Computed values

crystal; system; functional; remark; result
Ni(CH₂CHCH₂)₂* → Ni(CH₂CHCH₂)(CH₂CCH₂)* + H* on Ni-precovered, Si-terminated NiSi₂(111) (15.6 Ni/nm²); cell cross-section 1.15 nm^2; harmonic transition-state theory on optB88-vdW//rev-vdW-DF2; "the same calculation in rev-vdW-DF2 missed its lab check on clean surfaces' barriers; an adsorbed state may be short-lived; may be too fast, as any rise to the separated fragments isn't counted"; "base-10 logarithm of the forward reaction rate constant in s⁻¹ at 200 °C 4.0; base-10 logarithm of the forward reaction rate constant in s⁻¹ at 300 °C 5.5; base-10 logarithm of the forward reaction rate constant in s⁻¹ at 400 °C 6.6"
decomposition of surface-bound Ir(CH₂CHCH₂)₃ to surface-bound Ir(CH₂CHCH₂)₂(CH₂CHCH) and H on Ir(211) with 7.7 coadsorbed NH per nm²; cell cross-section 1.82 nm^2; harmonic transition-state theory on optB88-vdW//rev-vdW-DF2; "the same calculation in rev-vdW-DF2 missed its lab check on clean surfaces' barriers; the layer rearranges into a higher form than its reference, and a lower one may exist; may be too fast, as any rise to the separated fragments isn't counted"; "base-10 logarithm of the forward reaction rate constant in s⁻¹ at 200 °C 10.2; base-10 logarithm of the forward reaction rate constant in s⁻¹ at 300 °C 10.6; base-10 logarithm of the forward reaction rate constant in s⁻¹ at 400 °C 10.9; base-10 logarithm of the reaction probability per incident gas molecule at 300 °C, if not blocked by the layer 0.0"
reaction Ni(acac)2* + H* → Ni(acac)* + Hacac* on Ni/Si-terminated NiSi(010) (axes b < a < c); Hacac: acetylacetone (enol), acac: acetylacetonate; harmonic transition-state theory on r²SCAN+rVV10//rev-vdW-DF2; "the same calculation in rev-vdW-DF2 missed its lab check on barriers; the surface itself rearranges; a lower minimum lies just before the saddle; only an estimate, as no saddle converged"; "log10 of the forward rate coefficient in s⁻¹ per surface site at 200 °C, for unit coverages of the reactants -0.7; log10 of the forward rate coefficient in s⁻¹ per surface site at 300 °C, for unit coverages of the reactants 1.6; log10 of the forward rate coefficient in s⁻¹ per surface site at 400 °C, for unit coverages of the reactants 3.3"
HCOOH* → HCOO* + H* on Mo(321) precovered with 6.3 Br/nm²; cell cross-section 1.11 nm^2; harmonic transition-state theory on RPBE//rev-vdW-DF2; the reactant is unbound in this method, so this means little; "base-10 logarithm of the forward reaction rate constant in s⁻¹ at 200 °C 13.0; base-10 logarithm of the forward reaction rate constant in s⁻¹ at 300 °C 13.1; base-10 logarithm of the forward reaction rate constant in s⁻¹ at 400 °C 13.1"
the reaction Al(CH3)2Cl* → Al(CH3)2* + Cl* on Al/Ir-terminated IrAl(110) precovered with 3.9 Al per nm²; 1.02 nm² cell; harmonic transition-state theory on optB88-vdW//rev-vdW-DF2; "the same calculation in rev-vdW-DF2 missed its lab check on clean surfaces' barriers; it may split as it lands; may be too fast, as any rise to the separated fragments isn't counted"; "base-10 logarithm of the forward reaction rate constant in s⁻¹ at 200 °C 9.3; base-10 logarithm of the forward reaction rate constant in s⁻¹ at 300 °C 10.0; base-10 logarithm of the forward reaction rate constant in s⁻¹ at 400 °C 10.5"
dissociation of adsorbed MoOCl₄ into adsorbed MoOCl₃ and adsorbed Cl on the Si-terminated (110) surface of Mo₃Si precovered with 7.4 Cl per nm²; cell cross-section 1.35 nm^2; harmonic transition-state theory on r²SCAN+rVV10//rev-vdW-DF2; "the same calculation in rev-vdW-DF2 missed its lab check on clean surfaces' barriers; the layer rearranges into a higher form than its reference, and a lower one may exist; only an estimate, as no saddle converged; may be too fast, as any rise to the separated fragments isn't counted"; "base-10 logarithm of the forward reaction rate constant in s⁻¹ at 200 °C -3.8; base-10 logarithm of the forward reaction rate constant in s⁻¹ at 300 °C -1.3; base-10 logarithm of the forward reaction rate constant in s⁻¹ at 400 °C 0.5"
the reaction N2O* → NO* + N* on Pt(111); -; harmonic transition-state theory on rev-vdW-DF2; "this method missed its lab check on barriers; an earlier saddle may be higher"; "base-10 logarithm of the forward reaction rate constant in s⁻¹ at 200 °C 8.6; base-10 logarithm of the forward reaction rate constant in s⁻¹ at 300 °C 9.1; base-10 logarithm of the forward reaction rate constant in s⁻¹ at 400 °C 9.4; log10(k_rev/s⁻¹) at 300 °C, per site at unit coverages 1.6; log10 of the probability of reaction per surface impingement from the gas at 300 °C -4.3"
reaction Al(CH3)3* → Al(CH3)2* + CH3* on Al-terminated γ-TiAl(110) precovered with 17.5 Al per nm²; cell cross-section 1.37 nm^2; harmonic transition-state theory on RPBE//rev-vdW-DF2; an adsorbed state may be short-lived; "base-10 logarithm of the forward reaction rate constant in s⁻¹ at 200 °C 12.8; base-10 logarithm of the forward reaction rate constant in s⁻¹ at 300 °C 12.8; base-10 logarithm of the forward reaction rate constant in s⁻¹ at 400 °C 12.8; log10(k_rev/s⁻¹) at 300 °C, per site at unit coverages 9.2"
the reaction cyclo[C(CH2CH3)CH2CH2CHCH]* → EtCpH* + H* on Al/Ru-terminated RuAl(110); EtCpH: 1-ethylcyclopentadiene; harmonic transition-state theory on rev-vdW-DF2; this method missed its lab check on barriers; "base-10 logarithm of the forward reaction rate constant in s⁻¹ at 200 °C 11.5; base-10 logarithm of the forward reaction rate constant in s⁻¹ at 300 °C 11.8; base-10 logarithm of the forward reaction rate constant in s⁻¹ at 400 °C 12.0; log10(k_rev/s⁻¹) at 300 °C, per site at unit coverages 7.2"
reaction TiCpCl* → Ti(Cp)* + Cl* on Si/Ti-terminated C54-TiSi2(131) (axes a < b < c); -; harmonic transition-state theory on rev-vdW-DF2; this method missed its lab check on barriers; "base-10 logarithm of the forward reaction rate constant in s⁻¹ at 200 °C 0.8; base-10 logarithm of the forward reaction rate constant in s⁻¹ at 300 °C 3.0; base-10 logarithm of the forward reaction rate constant in s⁻¹ at 400 °C 4.5; log10(k_rev/s⁻¹) at 300 °C, per site at unit coverages 9.3"
surface reaction SiH₃N(CH₃)₂* → SiH₂N(CH₃)₂* + H* on CoSi (100), Co/Si-terminated, carrying 1.9 Cp per nm² beforehand; cell cross-section 1.56 nm^2; harmonic transition-state theory on rev-vdW-DF2; "this method missed its lab check on clean surfaces' barriers; it may split as it lands; may be too fast, as any rise to the separated fragments isn't counted"; "base-10 logarithm of the forward reaction rate constant in s⁻¹ at 200 °C 13.0; base-10 logarithm of the forward reaction rate constant in s⁻¹ at 300 °C 13.1; base-10 logarithm of the forward reaction rate constant in s⁻¹ at 400 °C 13.1"
reaction Al(C2H5)(Cp)* → Al(Cp)* + C2H5* on Al-terminated Ni2Al3(10-11); -; harmonic transition-state theory on rev-vdW-DF2; "this method missed its lab check on barriers; an adsorbate's ring lies on the surface, and has nearly left its metal; the barrier may be far too high, as the path may not begin at the reactant's lowest pose"; "base-10 logarithm of the forward reaction rate constant in s⁻¹ at 200 °C 5.7; base-10 logarithm of the forward reaction rate constant in s⁻¹ at 300 °C 6.9; base-10 logarithm of the forward reaction rate constant in s⁻¹ at 400 °C 7.8"